Formula	Case	Method	Remark	Binding energy offset of the cobalt 2p3/2 photoemission peak from the substrate's own peak [eV]	Initial-state term of ΔEB(Co 2p3/2) relative to the substrate line [eV]	Final-state relaxation term in BE(Co 2p3/2) − BE(substrate Co 2p3/2) [eV]
bare Co(0001)	surface Co atom (bonded to 9 Co, and to C of the adsorbate; 0.1 Å above the adsorbate-free surface's top heavy atom; one of 3 alike) beside the adsorbed product of the step NMe2* → NMe* + CH3* (earlier: NMe2 is adsorbed alone), coverage 1.19 per nm²	r2SCAN ΔSCF on r2SCAN+rVV10 geometries	its lab check passed, but had no case like this; the product may have lower forms; about the mean of a spin-split line	-0.05	-0.09	0.04